Computed values

When a (100)-oriented tetragonal NbSbSi surface [P4/nmm, #129] (slab: large) is calculated with r2SCAN, the adsorption energy of O by r2SCAN is -1.041 eV.
When D8m pentatungsten trisilicide is calculated with r2SCAN, the adsorption energy of O by r2SCAN is -1.58 eV, the adsorption energy of C by r2SCAN is 0.99 eV and the adsorption energy of C less that of O by r2SCAN is 2.57 eV.
When the (0001) surface of hexagonal Mn5Si3 [P63/mcm] is calculated with r2SCAN, the adsorption energy of O by r2SCAN is -0.89 eV, the adsorption energy of C by r2SCAN is 2.71 eV and the adsorption energy of C less that of O by r2SCAN is 3.60 eV.
When a (001)-oriented tetragonal AlCoFe4 surface [P4/mmm, #123] is calculated with r2SCAN, the adsorption energy of O by r2SCAN is -1.23 eV, the adsorption energy of C by r2SCAN is 1.28 eV and the adsorption energy of C less that of O by r2SCAN is 2.503 eV.
We ran r2SCAN on the (110) surface of Mg2CrRh5B2 [P4/mbm] (slab: large) and found that its adsorption energy of O by r2SCAN is -1.36 eV, its adsorption energy of CO by r2SCAN is -1.97 eV and its adsorption energy of O less that of CO by r2SCAN is 0.612 eV.
We ran r2SCAN on the (001) surface of HfTa2N [P4/nmm] and found that its adsorption energy of O by r2SCAN is -0.963 eV.
We ran r2SCAN on the (110) surface of Mn3Ni20P6 [Fm-3m] (slab: large) and found that its adsorption energy of O by r2SCAN is -0.95 eV.
We ran r2SCAN on a (100)-oriented orthorhombic GaGeZr surface [Cmcm, #63] (slab: large) and found that its adsorption energy of O by r2SCAN is -3.30 eV.